Calculated properties

CaPt2Au4 in #139; r2SCAN; Au-site Vzz: 24.8 ×10²¹ V/m²; EFG asymmetry parameter η at the Au site: 0.73; Au NQCC (absolute value): 328 MHz; highest nuclear quadrupole resonance frequency of gold: 178 MHz
MnPd6Pt2 in #12; r2SCAN; Pt-site Vzz: 0.82 ×10²¹ V/m²; EFG asymmetry parameter η at the Pt site: 0.15
ZrIr3 in #194; r2SCAN; Ir-site Vzz: 7.55 ×10²¹ V/m²; EFG asymmetry parameter η at the Ir site: 0.15
Y3IrPdAl2Sn2 in #38; r2SCAN; Ir-site Vzz: 27.4 ×10²¹ V/m²; EFG asymmetry parameter η at the Ir site: 0.36; Ir NQCC (absolute value): 541 MHz; highest nuclear quadrupole resonance frequency of iridium: 276 MHz; Pd-site Vzz: 0.98 ×10²¹ V/m²; EFG asymmetry parameter η at the Pd site: 0.83
SrLaAuTe3 in #62; r2SCAN+rVV10; Au-site Vzz: -6.92 ×10²¹ V/m²; EFG asymmetry parameter η at the Au site: 0.35; Au NQCC (absolute value): 91.6 MHz; highest nuclear quadrupole resonance frequency of gold: 46.7 MHz
L10 AgAu in P4/mmm; r2SCAN; Au-site Vzz: 5.87 ×10²¹ V/m²; EFG asymmetry parameter η at the Au site: 0.00; Au NQCC (absolute value): 77.7 MHz; highest nuclear quadrupole resonance frequency of gold: 38.8 MHz
Cs2AgHg2Br8 in #12; r2SCAN+rVV10; Hg-site Vzz: -47.6 ×10²¹ V/m²; EFG asymmetry parameter η at the Hg site: 0.21; Hg NQCC (absolute value): 445 MHz; highest nuclear quadrupole resonance frequency of mercury: 224 MHz
NaCa3OsO6 in #167; r2SCAN; Os-site Vzz: 2.11 ×10²¹ V/m²; EFG asymmetry parameter η at the Os site: 0.00; Os NQCC (absolute value): 43.9 MHz; highest nuclear quadrupole resonance frequency of osmium: 22.0 MHz
IrSe2Br12 in #12; r2SCAN+rVV10; Ir-site Vzz: 25.5 ×10²¹ V/m²; EFG asymmetry parameter η at the Ir site: 0.96; Ir NQCC (absolute value): 504 MHz; highest nuclear quadrupole resonance frequency of iridium: 288 MHz
Ca2CoIrN2 in #47; r2SCAN; Co-site Vzz: -1.28 ×10²¹ V/m²; EFG asymmetry parameter η at the Co site: 0.77
Nb4AuGeC2 in P-6m2; r2SCAN; C-site Vzz: -0.07 ×10²¹ V/m²
Zr3IrPd in #63; r2SCAN; Ir-site Vzz: -7.60 ×10²¹ V/m²; EFG asymmetry parameter η at the Ir site: 0.23; Ir NQCC (absolute value): 150 MHz; highest nuclear quadrupole resonance frequency of iridium: 75.6 MHz
Ba3Au2Al7 in #166; r2SCAN; Au-site Vzz: -19.0 ×10²¹ V/m²; EFG asymmetry parameter η at the Au site: 0.00; Au NQCC (absolute value): 251 MHz; highest nuclear quadrupole resonance frequency of gold: 126 MHz
Ca2AgAuP2 in #187; r2SCAN; Au-site Vzz: 50.0 ×10²¹ V/m²; EFG asymmetry parameter η at the Au site: 0.00; Au NQCC (absolute value): 661 MHz
CuPdS4 in #2; r2SCAN+rVV10; Cu-site Vzz: -0.55 ×10²¹ V/m²; EFG asymmetry parameter η at the Cu site: 0.62; Cu NQCC (absolute value): 2.93 MHz; highest nuclear quadrupole resonance frequency of copper: 1.56 MHz
YPtSn4 in #63; r2SCAN; Pt-site Vzz: 4.85 ×10²¹ V/m²; EFG asymmetry parameter η at the Pt site: 0.96